DFT results

monoclinic SrSeO3 (space group P2_1/m, No. 11) / r²SCAN with HSE06 band edges / p-type Fermi-level pinning energy relative to the valence band maximum: 0.81 eV